{"compound": "I4/mmm Sr4P2O(110) on Fm-3m PbSe(110), fit 2", "method": "r²SCAN+rVV10 with HSE06 band edges", "Ev(Sr4P2O) - Ev(PbSe) [eV]": -0.174, "Ec(Sr4P2O) - Ec(PbSe) [eV]": 1.42}
{"compound": "R-3m LiRhO2(10-14) on F-43m NbFeSb(110), fit 2", "method": "r²SCAN+rVV10 with HSE06 band edges", "Ev(LiRhO2) - Ev(NbFeSb) [eV]": -0.899, "Ec(LiRhO2) - Ec(NbFeSb) [eV]": 1.23}